Crystal & Symmetry & Case & Functional & Remark & Result \\
\hline
PdZrGeSi & No. 31 & at the lattice parameters of ZrNiGeSi & r2SCAN & - & average nearest-neighbor distance 2.510 Å; average nearest-neighbor distance at the 7-coordinate Pd site 2.559 Å \\
Sb3AsO2S4 & No. 8 & - & r2SCAN+D3(BJ) & - & Γ-point frequency of the computational cell's topmost phonon branch 699.9 cm-1 \\
LaCuGa2Al4 & P4/mmm & on the lattice of LaAuGa2Al4 & optB86b-vdW & - & electronic density of states near the Fermi level (within about 0.2 eV) 0.279 states/eV per atom \\
AlMgCu6 & No. 225 & at the lattice parameters of Pt6MgAl & HSE06 & without LO-TO splitting & maximum zone-center phonon frequency (no LO-TO splitting) 246 cm-1 \\